- TiTa3O8 in #71: DFT-r2SCAN net magnetic moment 0.1 μB per atom
- Zr3PtB3 in #10: DFT-r2SCAN net magnetic moment 0.0 μB per atom
- MgMn2Te3 in #119: r2SCAN+rVV10 net magnetic moment 0.0 μB per atom
- Cs4NaInSn3 in #9: DFT-r2SCAN net magnetic moment 0.0 μB per atom
- AsO in P21/c: r2SCAN+rVV10 net magnetic moment 0.0 μB per atom
- Co2IrO6 in #162: r2SCAN+rVV10 net magnetic moment 0.0 μB per atom
- TaNb3N6 in #26: DFT-r2SCAN net magnetic moment 0.0 μB per atom
- Ti2Mn in #139: DFT-r2SCAN net magnetic moment 0.4 μB per atom
- MnInAl2 in P4/nmm: DFT-r2SCAN net magnetic moment 0.1 μB per atom
- MgHfMn2 in #1: DFT-r2SCAN (remark: the magnetic order is undecided) net magnetic moment 0.0 μB per atom
- RuWO5 in #2: r2SCAN+rVV10 net magnetic moment 0.0 μB per atom
- LaVP2 in #62: r2SCAN+rVV10 net magnetic moment 0.0 μB per atom
- BaHgGe2O6 in #15: DFT-r2SCAN net magnetic moment 0.0 μB per atom
- W4CrCo6Si in #166: DFT-r2SCAN (remark: the magnetic order is undecided) net magnetic moment 0.0 μB per atom
- LiAuIn2 in Fm-3m: r2SCAN+rVV10 net magnetic moment 0.0 μB per atom
- MnScN2 in Pmc21: DFT-r2SCAN net magnetic moment 0.0 μB per atom
- BaAl2Ge in #59: DFT-r2SCAN net magnetic moment 0.0 μB per atom
- Sb2Po2S in #166: r2SCAN+D4 net magnetic moment 0.0 μB per atom
- SrGePN3 in #12: DFT-r2SCAN net magnetic moment 0.0 μB per atom
- Zn3MnVN4 in #4: DFT-r2SCAN (remark: the magnetic order is undecided) net magnetic moment 0.4 μB per atom
- CsKCoH3 in Pnnm: DFT-r2SCAN (remark: the magnetic order is undecided) net magnetic moment 0.2 μB per atom
- NdSc(BH4)6 in Fm-3: r2SCANh (remark: 4f moments left out) net magnetic moment 0.0 μB per atom
- NiVF4 in #139: r2SCAN+U net magnetic moment 0.0 μB per atom
- Ti3MoAl2 in #164: DFT-r2SCAN net magnetic moment 0.0 μB per atom